Computed values

formula	system	method	remark	result
Si(100)-(2×1), with one H on each dimer atom, after adding 5.1 HCl per nm²	one impact of a neutral 25 eV Ar atom, incidence normal to the surface, impact site 0.1 Å from the uppermost Si atom, passing 1.65 Å from Cl sitting 1.1 Å above the top and 0.10 Å from Si sitting at the top, target at 0 K, depths relative to the host's topmost atom, positive down	r2SCAN molecular dynamics	one trajectory, not a mean	kinetic energy of the target slab 45.7 fs into the simulation 14.02 eV; kinetic energy of the target slab 69.9 fs into the simulation 13.16 eV; kinetic energy of the target slab 92.1 fs into the simulation 8.40 eV; kinetic energy of the target slab 132.6 fs into the simulation 5.16 eV; kinetic energy of the target slab 580.8 fs into the simulation 3.18 eV
β-Si₃N₄(0001) (6.0 NH₂, 6.0 NH per nm²) after NH₂ → Cl exchange at 6.0 per nm²	one impact of a neutral 50 eV Ar atom, normal incidence, aimed 0.1 Å from the highest Si atom, on a line passing 1.00 Å from an Cl 1.7 Å above the top and 0.10 Å from an Si 0.1 Å below the top, slab at 0 K, depths below the host's highest atom, negative above it	r2SCAN molecular dynamics	one trajectory, not a mean	kinetic energy of the target slab 320.9 fs into the simulation 6.34 eV